Simulation summary

Formula; Space group; Theory; Result
ordered Y2Sn0.5Ge0.5N; P-6m2; r2SCAN; "imaginary part of the interband dielectric function at 3 eV 8.1; imaginary part of the interband dielectric function at 5 eV 6.1"
Zr4GaGe7; I-4m2; r2SCAN; "imaginary part of the interband dielectric function at 0.5 eV 38; imaginary part of the interband dielectric function at 0.75 eV 34; imaginary part of the interband dielectric function at 1 eV 36; imaginary part of the interband dielectric function at 1.25 eV 34; imaginary part of the interband dielectric function at 1.5 eV 33; imaginary part of the interband dielectric function at 2 eV 26"